First-principles data

- Ru(0001) (clean surface), surface Ru atom (bonded to 9 Ru, and to F of the adsorbate; level with the adsorbate-free surface's top heavy atom) beside intact adsorbed CH3F, coverage 0.99 per nm²: r2SCAN on r2SCAN+rVV10 geometries ground-state q_Bader(Ru) 0.08 e, QTAIM charge of Ru in the presence of the core hole, including the hole's charge -0.20 e
- gaseous GaBr3(NH3): PBE0-D3(BJ) μ 5.80 D, highest occupied molecular orbital (HOMO) energy -7.96 eV, calculated HOMO-LUMO energy gap 6.57 eV, vibrational zero-point energy 109.8 kJ/mol, S⦵(298 K) 413 J/(mol K), ω of the strongest IR band (harmonic) 1250 cm⁻¹
- the gas-phase reaction Se(OEt)2 → Se(OH)(OEt) + C2H4: CCSD(T)//PBE0-D3(BJ) (remark: not checked against measurements) ΔH^‡(298 K), single step 245.7 kJ/mol
- BN (F-43m), O on N's site next to a vacancy of B, charge -2, C3v symmetry, atom: the defect's O, with 3 B as neighbours: r2SCAN meta-GGA Einstein frequency along the stiffest axis (all other atoms fixed) 736 cm⁻¹, ν̃_E (intermediate-stiffness axis, all other atoms fixed) 721 cm⁻¹, lowest vibrational wavenumber from the single-atom partial Hessian (all other atoms frozen) 588 cm⁻¹
- amorphous In-Zn oxide (In:Zn = 1:1), In atom (bonded to 5 O and 1 H; to 6 O without the defect; 2.10 Å from the defect) at an O vacancy holding two H (charge 0; as two H on metals; the missing O was bonded to 2 In and 1 Zn; nearest metals Zn at 1.9 Å, In at 2.0 Å, In at 2.1 Å, In at 3.1 Å and In at 3.4 Å): r2SCAN meta-GGA (remark: not checked against measurements; a learned potential made the glass; includes a lasting rearrangement of the glass; with the core hole its sign may differ) initial-state In 1s binding energy relative to the average for indium in the defect-free film 0.49 eV, initial-state In 1s core-level binding energy shift relative to the same atom in the defect-free structure 0.48 eV
- WSi2 (I4/mmm), C11b structure, in biaxial tension in (001), equal strains in the plane, free along its normal: r2SCAN meta-GGA small-strain biaxial modulus 540 GPa
- Rh(111) (clean surface), intact adsorbed MeOH, coverage 1.01 per nm²: r2SCAN on r2SCAN+rVV10 geometries work function Φ of the adsorbate/substrate system 4.36 eV
- (110) superlattice composed of the perovskites SrTiO3 and LaAlO3, 2 and 2 cation planes in turn, stress-free, space group P2/m: r2SCAN+rVV10 (remark: not checked against measurements) relative contribution of O orbitals to the VB edge 0.97, Ti character of the CBM 0.87, O character of the CBM 0.10